Simulation summary

Formula, Symmetry, Case, Theory, Lowest optical phonon at the zone centre (negative if imaginary) [cm⁻¹]
carbon dioxide, "P42/mnm, no. 136", at a pressure of 0.5 GPa, r2SCAN+D3(BJ), 111.2